First-principles data

formula & system & functional & remark & long-range migration barrier from the lowest-energy site, charge state +1 [eV] \\
\hline
hydrogen interstitial (H_i) in amorphous In-Mg oxide with In:Mg = 5:1 & sample average & r2SCAN meta-GGA & a learned potential made the glass; the activation energy is too high, to judge by measurements on In-Ga-Zn oxides & 1.28 \\
interstitial H in amorphous In-Si oxide (In:Si = 5:1) & 155-atom sample no. 6 & DD-PBE0 & a learned potential made the glass; the activation energy is too high, to judge by measurements on In-Ga-Zn oxides & 1.71 \\
interstitial H in amorphous In-Si oxide (In:Si = 14:1) & 152-atom sample no. 4 & HSE06 (relaxed in HSE06) & a learned potential made the glass; the activation energy is too high, to judge by measurements on In-Ga-Zn oxides & 1.10 \\
H at an interstitial site in amorphous In-Sn-Zn oxide (In:Sn:Zn = 1:1:1 at. ratio) & 150-atom cell, configuration 5 & r2SCAN meta-GGA & a learned potential made the glass; the activation energy is too high, to judge by measurements on In-Ga-Zn oxides & 1.44 \\